Relaxed structures from a DFT study of Gd on Ga's site in Ga3AlAs4 (P-43m)

They can include metastable forms and reference structures, such as a clean host or a free molecule. Learned potentials proposed many of the starting structures, and made any amorphous part.

A periodic cell (Al6As24Ga17Gd, charge -3, net moment 1 μB), relaxed in HSE06:
48
Lattice="-5.6712 -5.6712 5.6712 -5.6712 5.6712 5.6712 -5.6712 0 -11.3425" pbc="T T T"
Ga -8.445 0.067 -8.358
As -6.899 1.574 -7.246
As -9.92 4.198 -7.092
As -9.952 -1.391 -7.017
Ga -8.447 2.691 -5.752
Ga -8.439 -3.116 -5.743
Al -5.804 0.042 -5.71
As -9.976 1.419 -4.292
As -9.97 -4.416 -4.219
As -7.094 -1.456 -4.248
As -4.292 1.324 -4.226
Gd -10.145 -1.689 -3.93
Ga -11.324 2.852 -2.875
Ga -5.715 -2.834 -2.798
Ga -2.869 -0.034 -2.779
Ga -8.438 0.088 -2.625
As -12.671 1.318 -1.522
As -7.137 -4.276 -1.411
As -4.307 -1.42 -1.357
As -9.977 4.266 -1.371
As -7.028 1.518 -1.321
As -9.873 -1.465 -1.206
Al -11.32 -0.03 0.043
Ga -8.584 2.85 0.048
Ga -8.494 -2.887 0.119
Al -5.695 -0.013 0.07
As -12.783 -1.475 1.388
As -7.124 4.277 1.418
As -7.074 -1.443 1.494
As -1.469 -1.398 1.456
As -9.971 1.411 1.473
As -4.255 1.375 1.459
Ga -11.33 -2.828 2.787
Ga -14.189 -0.079 2.831
Ga -8.548 -0.03 2.837
Ga -5.666 2.866 2.786
Ga -5.66 -2.832 2.916
As -9.969 -1.427 4.247
As -7.187 1.533 4.165
As -7.099 -4.29 4.285
Al -5.852 0.132 5.568
Ga -8.562 -2.853 5.665
Al -11.384 -0.002 5.657
Ga -8.556 2.851 5.735
Al -5.673 5.595 5.668
As -7.187 -1.391 6.985
As -9.99 1.408 7.101
Ga -8.547 -0.042 8.452

A periodic cell (Al6As24Ga17Gd, charge -1, net moment 1 μB), relaxed in HSE06 with forces of up to 0.12 eV/Å left:
48
Lattice="-5.6712 -5.6712 5.6712 -5.6712 5.6712 5.6712 -5.6712 0 -11.3425" pbc="T T T"
As -9.936 -1.455 -7.068
As -7.215 1.227 -6.934
Ga -8.449 -2.871 -5.71
Ga -8.547 2.8 -5.654
Al -5.657 -0.071 -5.623
As -9.807 -4.408 -4.407
As -4.233 1.397 -4.268
As -12.739 4.239 -4.267
As -7.07 -1.474 -4.221
As -9.938 1.398 -4.238
Gd -11.349 -2.777 -2.815
Ga -5.657 -2.842 -2.785
Ga -8.429 0.041 -2.837
Ga -2.827 -0.02 -2.849
Ga -11.333 2.819 -2.845
As -12.726 1.394 -1.452
As -4.246 -1.403 -1.407
As -7.029 1.459 -1.427
As -9.919 4.242 -1.43
As -9.726 -1.24 -1.224
Ga -8.433 -2.845 0.049
Al -5.657 0.003 -0.006
Al -11.312 0.063 0.049
Ga -8.499 2.84 -0.018
As -12.726 -1.448 1.371
As -7.042 -1.4 1.449
As -4.229 1.398 1.398
As -7.078 4.268 1.386
As -9.906 1.464 1.452
Ga -11.312 -2.826 2.785
Ga -14.135 -0.053 2.806
Ga -2.865 -0.067 2.831
Ga -8.492 0.004 2.825
Ga -5.659 2.837 2.762
Ga -5.677 -2.833 2.861
As -7.085 -4.28 4.24
As -9.945 -1.399 4.205
As -12.759 1.392 4.25
As -7.078 1.468 4.194
As -4.242 4.206 4.2
Ga -8.549 -2.847 5.594
Al -5.671 0.064 5.594
Al -5.659 5.608 5.605
Al -11.336 0.001 5.656
Ga -8.49 2.843 5.659
As -7.244 -1.249 6.867
As -9.956 1.458 7.07
Ga -8.552 0.038 8.472

A periodic cell (Al6As24Ga17Gd, charge +1, net moment 1 μB), relaxed in HSE06:
48
Lattice="-5.6712 -5.6712 5.6712 -5.6712 5.6712 5.6712 -5.6712 0 -11.3425" pbc="T T T"
As -9.906 -1.467 -7.073
As -7.119 1.333 -7.055
Ga -8.485 -2.904 -5.665
Al -5.673 -0.036 -5.665
Ga -8.536 2.764 -5.675
Al -11.334 5.646 -5.671
As -9.914 -4.306 -4.268
As -7.066 -1.47 -4.248
As -9.947 1.381 -4.226
As -4.259 1.378 -4.245
As -12.75 4.243 -4.248
Ga -8.419 0.024 -2.86
Ga -5.662 -2.833 -2.783
Gd -11.357 -2.437 -2.794
Ga -2.833 -0.035 -2.838
Ga -11.345 2.827 -2.833
As -4.241 -1.422 -1.395
As -12.741 1.377 -1.443
As -7.05 1.439 -1.41
As -9.929 4.243 -1.427
As -9.604 -1.189 -1.082
Al -5.664 -0.013 0.006
Ga -8.514 2.832 -0.023
Ga -8.399 -2.921 0.114
Al -11.362 0.043 0.084
As -12.783 -1.462 1.394
As -4.253 1.391 1.42
As -9.915 1.456 1.448
As -7.093 4.248 1.394
As -7.039 -1.407 1.476
Ga -11.341 -2.837 2.792
Ga -14.179 -0.03 2.821
Ga -8.501 0.007 2.834
Ga -2.842 -0.043 2.842
Ga -5.668 2.843 2.785
Ga -5.673 -2.846 2.873
As -7.082 -4.296 4.243
As -9.97 -1.409 4.19
As -12.753 1.387 4.248
As -7.086 1.452 4.222
As -4.266 4.212 4.25
Ga -8.605 -2.915 5.552
Al -5.644 0.036 5.591
Al -11.342 -0.015 5.661
Ga -8.49 2.828 5.688
As -7.374 -1.215 6.767
As -9.96 1.44 7.076
Ga -8.585 0.023 8.511

A periodic cell (Al6As24Ga17Gd, charge +1, net moment 1 μB), relaxed in DD-RSH-CAM with forces of up to 0.14 eV/Å left:
48
Lattice="-5.6712 -5.6712 5.6712 -5.6712 5.6712 5.6712 -5.6712 0 -11.3425" pbc="T T T"
Ga -8.51 -0.042 -8.5
As -9.905 -1.466 -7.069
As -7.104 1.336 -7.061
Ga -8.487 -2.909 -5.663
Al -5.673 -0.037 -5.665
Ga -8.534 2.759 -5.678
Al -11.334 5.646 -5.67
As -9.93 -4.3 -4.261
As -7.064 -1.47 -4.253
As -12.747 4.246 -4.251
As -9.95 1.378 -4.227
As -4.264 1.373 -4.246
Ga -8.419 0.022 -2.862
Ga -5.662 -2.832 -2.782
Gd -11.357 -2.418 -2.792
Ga -2.833 -0.037 -2.838
Ga -11.345 2.827 -2.832
As -4.243 -1.419 -1.39
As -12.738 1.373 -1.441
As -7.047 1.435 -1.407
As -9.932 4.246 -1.425
As -9.601 -1.184 -1.072
Al -5.664 -0.013 0.006
Ga -8.515 2.83 -0.025
Ga -8.397 -2.928 0.115
Al -11.364 0.043 0.085
As -12.784 -1.461 1.389
As -4.255 1.387 1.42
As -9.919 1.454 1.446
As -7.092 4.251 1.39
As -7.037 -1.404 1.472
Ga -11.342 -2.837 2.791
Ga -14.183 -0.028 2.819
Ga -8.501 0.007 2.834
Ga -5.668 2.845 2.784
Ga -5.672 -2.846 2.874
As -7.078 -4.301 4.245
As -9.972 -1.406 4.193
As -12.751 1.382 4.247
As -7.082 1.451 4.224
As -4.268 4.213 4.255
Ga -8.607 -2.921 5.549
Al -5.641 0.036 5.59
Al -11.342 -0.015 5.66
Ga -8.489 2.827 5.689
As -7.376 -1.211 6.757
As -9.962 1.437 7.073
Ga -8.585 0.021 8.513

A periodic cell (Al6As24Ga17Gd), relaxed in DD-RSH-CAM with forces of up to 0.10 eV/Å left:
48
Lattice="-5.6712 -5.6712 5.6712 -5.6712 5.6712 5.6712 -5.6712 0 -11.3425" pbc="T T T"
As -7.229 1.224 -6.936
Ga -8.462 -2.856 -5.694
Al -5.671 -0.063 -5.617
Ga -8.555 2.813 -5.646
As -9.799 -4.427 -4.391
As -4.244 1.395 -4.26
As -7.083 -1.456 -4.207
As -9.951 1.405 -4.233
Gd -11.351 -2.778 -2.815
Ga -5.667 -2.831 -2.775
Ga -2.834 -0.018 -2.838
Ga -8.439 0.058 -2.832
Ga -11.342 2.839 -2.833
As -4.25 -1.406 -1.392
As -12.733 1.405 -1.434
As -7.032 1.457 -1.414
As -9.925 4.25 -1.413
As -9.738 -1.227 -1.223
Al -5.665 0.005 0.005
Ga -8.506 2.832 -0.007
Ga -8.449 -2.841 0.06
Al -11.325 0.062 0.058
As -12.726 -1.451 1.381
As -4.244 1.403 1.406
As -7.087 4.265 1.39
As -7.058 -1.397 1.452
As -9.925 1.467 1.461
Ga -11.312 -2.831 2.805
Ga -14.127 -0.065 2.829
Ga -2.887 -0.072 2.837
Ga -8.502 0.018 2.835
Ga -5.668 2.844 2.776
Ga -5.694 -2.836 2.864
As -9.948 -1.394 4.218
As -7.08 1.468 4.207
As -4.253 4.22 4.21
As -7.095 -4.278 4.257
As -4.286 -1.454 4.288
As -12.764 1.401 4.264
Ga -8.559 -2.841 5.607
Al -5.682 0.062 5.612
Al -5.667 5.614 5.621
Al -11.344 0.004 5.666
Ga -8.501 2.832 5.674
As -7.26 -1.236 6.892
As -9.971 1.454 7.082
As -7.083 4.249 7.083
Ga -8.564 0.054 8.497

A periodic cell (Al6As24Ga17Gd, charge +2), relaxed in DD-RSH-CAM with forces of up to 0.19 eV/Å left:
48
Lattice="-5.6712 -5.6712 5.6712 -5.6712 5.6712 5.6712 -5.6712 0 -11.3425" pbc="T T T"
Ga -8.467 -0.012 -8.492
As -9.867 -1.472 -7.087
As -7.035 1.424 -7.127
As -9.95 4.199 -7.054
Ga -8.498 -2.941 -5.656
Al -5.685 -0.013 -5.696
Ga -8.517 2.729 -5.687
Al -11.319 -5.668 -5.636
As -7.056 -1.483 -4.284
As -9.993 -4.208 -4.199
As -9.949 1.358 -4.216
As -4.273 1.358 -4.238
As -12.733 4.254 -4.245
Ga -8.413 -0.014 -2.873
Ga -5.693 2.815 -2.887
Ga -5.664 -2.842 -2.789
Gd -11.361 -2.181 -2.8
Ga -2.83 -0.049 -2.838
Ga -11.343 2.822 -2.831
As -12.731 1.345 -1.453
As -4.243 -1.429 -1.398
As -7.066 1.417 -1.391
As -9.942 4.255 -1.43
As -9.54 -1.185 -1.001
Al -5.66 -0.024 0.008
Ga -8.527 2.84 -0.039
Ga -8.371 -2.971 0.149
Al -11.384 0.019 0.099
As -12.819 -1.463 1.408
As -9.91 1.442 1.429
As -4.255 1.378 1.428
As -7.091 4.234 1.401
As -7.014 -1.402 1.494
Ga -14.227 0.004 2.81
Ga -8.501 0.002 2.833
Ga -5.664 2.831 2.796
Ga -5.654 -2.864 2.879
As -7.067 -4.315 4.241
As -9.999 -1.405 4.168
As -12.754 1.372 4.241
As -7.096 1.431 4.254
Ga -8.636 -2.963 5.51
Al -5.605 0.012 5.58
Al -11.348 -0.028 5.658
Ga -8.479 2.84 5.705
As -7.447 -1.195 6.674
As -9.951 1.423 7.056
Ga -8.598 -0.007 8.523

A periodic cell (Al6As24Ga17Gd, charge -2, net moment 2 μB), relaxed in DD-RSH-CAM:
48
Lattice="-5.6712 -5.6712 5.6712 -5.6712 5.6712 5.6712 -5.6712 0 -11.3425" pbc="T T T"
Ga -8.416 0.062 -8.348
As -6.86 1.601 -7.282
As -9.925 4.178 -7.08
As -9.947 -1.393 -7.006
Ga -8.434 2.669 -5.761
Ga -8.447 -3.107 -5.744
Al -5.812 0.057 -5.73
As -9.939 1.356 -4.264
As -9.967 -4.465 -4.244
As -7.134 -1.412 -4.243
As -4.296 1.337 -4.247
Gd -10.221 -1.773 -3.889
Ga -11.309 2.84 -2.881
Ga -5.733 -2.812 -2.8
Ga -2.866 -0.018 -2.794
Ga -8.408 0.096 -2.613
As -12.67 1.318 -1.52
As -7.135 -4.274 -1.415
As -4.304 -1.416 -1.369
As -9.985 4.262 -1.367
As -7.002 1.529 -1.308
As -9.866 -1.407 -1.209
Ga -8.579 2.854 0.05
Ga -8.489 -2.879 0.102
Al -11.345 -0.016 0.061
Al -5.676 -0.01 0.072
As -12.789 -1.488 1.388
As -7.118 4.278 1.415
As -7.077 -1.433 1.486
As -1.467 -1.416 1.455
As -9.986 1.433 1.474
As -4.235 1.365 1.465
Ga -11.316 -2.821 2.79
Ga -14.186 -0.095 2.84
Ga -8.548 -0.009 2.84
Ga -5.659 2.859 2.774
Ga -5.666 -2.824 2.914
As -7.173 1.537 4.169
As -7.095 -4.287 4.283
As -9.962 -1.419 4.253
Al -5.856 0.11 5.567
Ga -8.563 -2.864 5.658
Al -11.384 0.003 5.658
Ga -8.562 2.843 5.73
Al -5.69 5.573 5.655
As -7.224 -1.368 6.989
As -10.001 1.413 7.105
Ga -8.573 -0.033 8.479

A periodic cell (Al6As24Ga17Gd, charge -2), relaxed in DD-RSH-CAM with forces of up to 0.11 eV/Å left:
48
Lattice="-5.6712 -5.6712 5.6712 -5.6712 5.6712 5.6712 -5.6712 0 -11.3425" pbc="T T T"
Ga -8.438 0.065 -8.348
As -6.869 1.596 -7.277
As -9.917 4.196 -7.091
As -9.934 -1.432 -6.982
Ga -8.42 -3.109 -5.759
Ga -8.421 2.689 -5.773
Al -5.817 0.054 -5.721
As -9.918 -4.429 -4.279
As -7.147 -1.458 -4.258
As -9.941 1.404 -4.294
As -4.303 1.297 -4.226
Gd -10.26 -1.755 -3.823
Ga -11.312 2.834 -2.884
Ga -5.724 -2.814 -2.794
Ga -2.853 -0.048 -2.788
Ga -8.446 0.093 -2.63
As -12.663 1.314 -1.52
As -7.129 -4.274 -1.4
As -4.305 -1.408 -1.363
As -9.991 4.262 -1.379
As -7.021 1.514 -1.331
As -9.845 -1.415 -1.155
Ga -8.573 2.863 0.034
Ga -8.497 -2.906 0.138
Al -11.327 -0.002 0.076
Al -5.7 -0.023 0.064
As -12.775 -1.479 1.383
As -7.107 4.278 1.406
As -7.085 -1.423 1.492
As -1.457 -1.405 1.459
As -4.258 1.34 1.46
As -9.971 1.443 1.473
Ga -11.322 -2.824 2.78
Ga -14.168 -0.083 2.843
Ga -8.552 -0.016 2.842
Ga -5.652 2.865 2.777
Ga -5.674 -2.813 2.911
As -9.971 -1.416 4.239
As -7.166 1.527 4.171
As -7.101 -4.286 4.283
Al -5.852 0.115 5.582
Al -5.688 5.589 5.642
Ga -8.589 -2.871 5.659
Al -11.37 -0.003 5.659
Ga -8.551 2.858 5.723
As -7.246 -1.377 6.968
As -9.994 1.427 7.104
Ga -8.572 -0.021 8.463

A periodic cell (Al6As24Ga17Gd, charge -4), relaxed in DD-RSH-CAM with forces of up to 0.12 eV/Å left:
48
Lattice="-5.6712 -5.6712 5.6712 -5.6712 5.6712 5.6712 -5.6712 0 -11.3425" pbc="T T T"
Ga -8.42 0.081 -8.359
As -6.871 1.615 -7.258
As -9.906 4.205 -7.071
Ga -8.514 -3.352 -5.662
Al -5.785 0.1 -5.698
Ga -8.458 2.653 -5.736
Al -11.348 5.585 -5.656
As -9.961 1.363 -4.263
As -7.053 -1.309 -4.184
As -4.252 1.375 -4.246
Gd -10.003 -1.736 -4.11
As -10.268 -4.503 -3.962
Ga -5.725 -2.791 -2.812
Ga -2.87 -0.02 -2.774
Ga -11.328 2.823 -2.85
Ga -8.373 0.092 -2.594
As -12.672 1.251 -1.527
As -7.133 -4.275 -1.428
As -9.897 -1.487 -1.333
As -4.31 -1.411 -1.344
As -7.019 1.572 -1.288
As -9.991 4.266 -1.346
Al -11.305 -0.069 0.004
Ga -8.488 -2.837 0.058
Al -5.679 0.014 0.069
Ga -8.602 2.87 0.077
As -12.8 -1.466 1.376
As -4.226 1.396 1.448
As -7.125 4.276 1.439
As -7.074 -1.421 1.462
As -1.473 -1.429 1.459
As -9.998 1.4 1.46
Ga -11.328 -2.809 2.778
Ga -14.223 -0.071 2.818
Ga -8.545 -0.02 2.829
Ga -5.646 2.871 2.797
Ga -5.655 -2.804 2.907
As -7.206 1.563 4.171
As -7.081 -4.286 4.284
As -9.959 -1.417 4.251
As -4.311 -1.324 4.275
Al -5.86 0.119 5.516
Ga -8.527 -2.831 5.66
Al -11.4 -0.013 5.652
Ga -8.584 2.855 5.754
As -7.109 -1.428 6.995
As -10.004 1.383 7.101
Ga -8.523 -0.08 8.42

A periodic cell (Al6As24Ga17Gd, charge -3, net moment 1 μB), relaxed in DD-RSH-CAM:
48
Lattice="-5.6712 -5.6712 5.6712 -5.6712 5.6712 5.6712 -5.6712 0 -11.3425" pbc="T T T"
Ga -8.432 0.075 -8.344
As -6.865 1.6 -7.271
As -9.918 4.195 -7.082
As -9.944 -1.393 -7.007
Ga -8.436 2.678 -5.76
Ga -8.438 -3.127 -5.743
Al -5.815 0.052 -5.719
As -7.108 -1.444 -4.256
As -9.967 1.403 -4.29
As -9.986 -4.412 -4.215
As -4.297 1.319 -4.234
Gd -10.162 -1.697 -3.925
Ga -11.317 2.853 -2.879
Ga -5.724 -2.828 -2.802
Ga -2.869 -0.034 -2.781
Ga -8.431 0.093 -2.614
As -12.662 1.315 -1.525
As -7.138 -4.278 -1.41
As -4.309 -1.421 -1.358
As -9.984 4.273 -1.369
As -7.015 1.525 -1.312
As -9.887 -1.464 -1.213
Al -11.323 -0.028 0.045
Ga -8.587 2.854 0.047
Ga -8.497 -2.887 0.115
Al -5.691 -0.017 0.072
As -12.786 -1.474 1.381
As -7.121 4.277 1.416
As -7.073 -1.443 1.492
As -1.467 -1.393 1.458
As -9.976 1.413 1.473
As -4.251 1.364 1.464
Ga -11.327 -2.824 2.782
Ga -14.192 -0.078 2.829
Ga -8.549 -0.03 2.837
Ga -5.662 2.866 2.786
Ga -5.656 -2.831 2.919
As -7.184 1.532 4.167
As -7.096 -4.292 4.286
As -9.971 -1.425 4.251
Al -5.856 0.125 5.572
Ga -8.566 -2.861 5.665
Al -11.385 -0.003 5.657
Ga -8.555 2.851 5.738
Al -5.675 5.594 5.667
As -7.195 -1.398 6.99
As -9.993 1.405 7.1
Ga -8.551 -0.042 8.458

A periodic cell (Al6As24Ga17Gd, charge -1, net moment 1 μB), relaxed in DD-RSH-CAM with forces of up to 0.11 eV/Å left:
48
Lattice="-5.6712 -5.6712 5.6712 -5.6712 5.6712 5.6712 -5.6712 0 -11.3425" pbc="T T T"
As -9.937 -1.453 -7.064
As -7.209 1.223 -6.932
Ga -8.45 -2.871 -5.708
Ga -8.546 2.8 -5.657
Al -5.655 -0.072 -5.621
As -9.815 -4.41 -4.408
As -4.235 1.395 -4.269
As -12.736 4.243 -4.27
As -7.069 -1.473 -4.221
As -9.941 1.397 -4.241
Gd -11.349 -2.775 -2.812
Ga -5.656 -2.842 -2.782
Ga -8.431 0.04 -2.84
Ga -2.827 -0.022 -2.849
Ga -11.333 2.82 -2.844
As -4.247 -1.401 -1.403
As -12.724 1.392 -1.449
As -7.027 1.454 -1.425
As -9.921 4.245 -1.428
As -9.73 -1.236 -1.219
Ga -8.434 -2.846 0.048
Al -5.657 0.003 -0.006
Ga -8.499 2.838 -0.021
Al -11.314 0.066 0.052
As -12.726 -1.446 1.367
As -7.041 -1.399 1.446
As -4.23 1.395 1.395
As -7.078 4.269 1.381
As -9.908 1.464 1.452
Ga -11.313 -2.826 2.785
Ga -14.137 -0.053 2.806
Ga -2.864 -0.067 2.83
Ga -8.493 0.004 2.825
Ga -5.659 2.838 2.759
Ga -5.676 -2.834 2.861
As -7.083 -4.282 4.242
As -9.948 -1.397 4.208
As -7.076 1.468 4.194
As -4.243 4.208 4.199
As -12.758 1.389 4.251
Ga -8.548 -2.847 5.594
Al -5.669 0.067 5.591
Al -5.661 5.607 5.602
Al -11.336 0 5.656
Ga -8.489 2.842 5.661
As -7.237 -1.247 6.863
As -9.958 1.453 7.068
Ga -8.549 0.037 8.473
